Calculated properties

Compound	Symmetry	Case	Theory	Remark	Result
S₃Se₃Ti₂Zr	P3m1	-	r2SCAN meta-GGA	-	DOS within ~0.2 eV of EF 0.134 states/eV per atom
Ir₇Ti	Fm3̄m	-	optB88-vdW	-	DOS within ~0.2 eV of EF 0.662 states/eV per atom
SeV₃	Pm3̄n	-	DFT (PBEsol)	-	DOS within ~0.2 eV of EF 0.639 states/eV per atom
Ga2PSb	P3m1	+0.5% uniaxial strain along [1-100]	r2SCAN meta-GGA	-	DOS within ~0.2 eV of EF 0.024 states/eV per atom; energy difference ΔE with respect to the unstrained lattice 0.207 meV atom⁻¹; uniaxial normal stress (compression negative) 0.537 GPa
W2CGe	R3m	-	MS-B86bl	-	DOS within ~0.2 eV of EF 0.516 states/eV per atom; Fermi-surface average of vF 5.279 10⁵ m/s
GaHfPdRu	I4̄m2	-	r2SCAN meta-GGA	-	DOS within ~0.2 eV of EF 0.255 states/eV per atom; Fermi-surface average of vF 7.208 10⁵ m/s; intraband plasma frequency ωp (isotropic average) 4.803 eV; basal-plane Drude plasma energy ħω_p 1.742 eV; intraband plasma frequency ωp (E ∥ c) 7.946 eV; direction-averaged ρλ 16.14 10⁻¹⁶ Ω m²
Sn2Ge4SiC	Fmm2	+1.6% uniaxial strain along [001]	HSE06 hybrid DFT	-	DOS within ~0.2 eV of EF 0.009 states/eV per atom; energy difference ΔE with respect to the unstrained lattice 1.867 meV atom⁻¹; uniaxial normal stress (compression negative) 1.710 GPa
NbSi₂Ti₂	P4/mbm	+3% uniaxial strain parallel to [110]	HSE12s+SOC	-	DOS within ~0.2 eV of EF 0.357 states/eV per atom; energy difference ΔE with respect to the unstrained lattice 12.12 meV atom⁻¹; uniaxial normal stress (compression negative) 8.447 GPa
B2 CuPd	-	-	TM	-	DOS within ~0.2 eV of EF 0.961 states/eV per atom; Fermi-surface average of vF 3.131 10⁵ m/s
TaW	Pmm2	-	SCAN	doubtful: the average over energy may be far from the value at the Fermi level itself, and can even change the other way	DOS within ~0.2 eV of EF 0.841 states/eV per atom
CSn₃	R3̄m	-	DFT (PBEsol)	-	DOS within ~0.2 eV of EF 0.392 states/eV per atom
PtWZr₆	I4/mmm	under 1.5 GPa pressure	DFT (PBEsol)	-	DOS within ~0.2 eV of EF 1.071 states/eV per atom
AlZr₃	Pmmn	-	HSEsol	-	DOS within ~0.2 eV of EF 0.599 states/eV per atom
Ti2Co	I4/mcm	-	HSE06 hybrid DFT	-	DOS within ~0.2 eV of EF 0.732 states/eV per atom
AsLa₂Te	P4/mmm	-	DFT-LDA	-	DOS within ~0.2 eV of EF 0.394 states/eV per atom; Fermi-surface average of vF 6.740 10⁵ m/s
Hf₄InNb₄Sn	Cmmm	-	HSE12s	-	DOS within ~0.2 eV of EF 0.691 states/eV per atom
YLaPdCu	F-43m	on the lattice of YScPdCu	HISS	-	DOS within ~0.2 eV of EF 0.558 states/eV per atom; Fermi-surface average of vF 5.212 10⁵ m/s
CoInMn₂	P4mm	-	SCAN	-	DOS within ~0.2 eV of EF 0.788 states/eV per atom; Fermi-surface average of vF 2.699 10⁵ m/s; spin polarization near the Fermi level -47.03 %; largest on-site spin moment 3.589 Bohr magnetons
CuTaAl6	P4/mmm	-	MS2	-	DOS within ~0.2 eV of EF 0.517 states/eV per atom
CsCl-type ruthenium monoaluminide	-	-	DFT-LDA	-	DOS within ~0.2 eV of EF 0.757 states/eV per atom; Fermi-surface average of vF 5.806 10⁵ m/s
Hf₂InZr₃	P4/mmm	-	HSE06 hybrid DFT	-	DOS within ~0.2 eV of EF 0.889 states/eV per atom
MgGe2	R-3m	-	LDA (VWN)	-	DOS within ~0.2 eV of EF 0.268 states/eV per atom; Fermi-surface average of vF 7.926 10⁵ m/s
Co₂Fe₂NiPt	P4/mmm	-	r²SCAN+SOC	-	DOS within ~0.2 eV of EF 0.673 states/eV per atom; largest on-site spin moment 3.024 Bohr magnetons; maximum absolute site-resolved orbital moment m_orb 0.075 Bohr magnetons
BaCa₃Zn₂	P4mm	-	r2SCAN meta-GGA	-	DOS within ~0.2 eV of EF 0.787 states/eV per atom; modulus of rigidity (Hill average) 14.21 GPa; Hill-averaged Young's modulus 35.15 GPa; second-order elastic constant C11 44.82 GPa; second-order elastic constant C12 9.84 GPa; second-order elastic constant C13 14.06 GPa